Simulation summary

## HfRh3B (hafnium rhodium boride) (space group Pm-3m), V_Hf (q = 0) center, 35-atom cell
SCAN+rVV10 results
remark: doubtful: the moment doesn't fit the electron count, so bands are partly filled on this k-mesh
net spin magnetization integrated over the cell: 1.047 Bohr magnetons
largest single-site spin moment (m_max): 0.065 Bohr magnetons

## Rb2LiLuCl6 (rubidium lithium lutetium chloride) (space group Fm-3m), Se_Cl center, 16.7% Se
optB88-vdW results
net spin magnetization integrated over the cell: 1 Bohr magnetons
largest single-site spin moment (m_max): 0.749 Bohr magnetons